| crystal | symmetry | functional | remark | formation energy from the elements [eV per atom] |
|---|---|---|---|---|
| Ga₅Al₂N₇ | Imm2 | DFT-r2SCAN | - | -0.92 |
| ordered Sn₀.₇₅Ge₀.₂₅SSe₀.₅Te₀.₅ | Cm | DFT (LDA) | doubtful: it includes the strain energy of another functional's geometry | -0.28 |